First-principles data

* K2PaBr2Cl4 (I4/mmm): r2SCAN+rVV10 electron effective mass 7.60 m_e
* antimony trichloride difluoride (SbCl3F2) (I-4, #82): r2SCAN+rVV10 electron effective mass 0.76 m_e
* RbCu2(CN)3·H2O (P21/c, #14): r2SCAN+rVV10 electron effective mass 1.50 m_e
* Cu2Pt(NH3)2(CN)6 (P-3m1, #164): r2SCAN+rVV10 electron effective mass 6.80 m_e
* LuKTe2 (R-3m, #166): r2SCAN+rVV10 electron effective mass 0.46 m_e
* BeGdRbTe3 (Cmcm, #63): r2SCAN+rVV10 electron effective mass 0.74 m_e
* C7H16ClNO4 (P21, #4): r2SCAN+rVV10 electron effective mass 1.70 m_e
* MgFe3(PO4)3 (P1): r2SCAN+U electron effective mass 36.00 m_e
* PTO (PbTiO3) (C2/m, #12): r2SCAN+rVV10 electron effective mass 0.66 m_e
* indium(III) oxide (In2O3) (R-3, #148): DFT (r2SCAN) electron effective mass 0.22 m_e [experiment: In2O3 (Ia-3): electron mass 0.3 m_e (crystalline)]
* C12H8Br2N4Ni (Pnnm, #58): r2SCAN+rVV10 electron effective mass 3.70 m_e
* terbium(III) oxide (Tb2O3) (P-3m1, #164): DFT (r2SCAN) electron effective mass 0.81 m_e
* TiCuNaO3 (Pnma, #62): DFT (r2SCAN) electron effective mass 5.00 m_e
* PtNi2Rb2Se4 (Fmmm, #69): r2SCAN+rVV10 electron effective mass 1.30 m_e
* V2CaO5 (Cmcm, #63): r2SCAN+U electron effective mass 9.00 m_e
* KTbP2O7·2H2O (P21/c, #14): DFT (r2SCAN) electron effective mass 0.56 m_e